Task: estimate the HSE result for AcVO4 (space group P21/c).
Answer: calculated VBM–CBM gap 5.29 eV

Task: estimate the HSE result for Mo$_{3}$OS$_{5}$ (space group Cm).
Answer: calculated VBM–CBM gap 1.49 eV

Task: estimate the r²SCAN result for In$_{2}$(CN$_{2}$)$_{3}$ (space group Pnnm).
Answer: calculated VBM–CBM gap 2.41 eV

Q: What does r2SCAN+rVV10 give for BrCs2PrTe2 (space group P-3m1, No. 164) (remark: 4f levels left out)?
A: The calculated VBM–CBM gap is 1.80 eV.

Q: What does HSE06+D3 give for W3Mo6Se4S38 (space group C2)?
A: The calculated VBM–CBM gap is 2.31 eV.

Task: estimate the HSE result for SiTe (space group Cmc2$_{1}$).
Answer: calculated VBM–CBM gap 1.02 eV
In the lab, SiTe (amorphous) shows an optical gap of 1.24 eV (mobility edge to mobility edge transition, pump-probe reflectivity).

Q: What does HSE give for K4RuSb3F24 (space group Pmmm)?
A: The calculated VBM–CBM gap is 3.90 eV.

Task: estimate the HSE result for Mg$_{2}$OSe (space group Pmmn).
Answer: calculated VBM–CBM gap 3.57 eV